Computed values

Task: estimate the PBEsol result for the (100) surface of Ni3B [Cmcm] (6.8 Å film).
Answer: density of states within about 0.2 eV of the Fermi level 0.975 states/eV per atom

Q: What does HSEsol give for Cs2Au2SnS4 [C2/c]?
A: The computed widest gap near the Fermi level is 3.103 eV and the computed gap between filled and empty levels is 3.103 eV.

Q: What does LDA give for molybdenum diphosphide [Cmc2₁]?
A: The density of states within about 0.4 eV of the Fermi level is 0.188 states/eV per atom.

Task: estimate the BEEF-vdW result for the Zr₂AuAg (110) surface [P4mm] (d_slab = 9.8 Å) (remark: doubtful: it includes the strain energy of another functional's geometry).
Answer: surface energy 1.5 J/m²